Calculated properties

NbVP2 in P-3m1 by DFT-PBEsol (remark: without LO-TO splitting) => highest phonon wavenumber at q = 0 (without LO–TO splitting) 417 cm-1
perovskite AlTi3C, +2.4% biaxial strain in the (001) plane by HSE03 (remark: without LO-TO splitting) => highest phonon wavenumber at q = 0 (without LO–TO splitting) 736 cm-1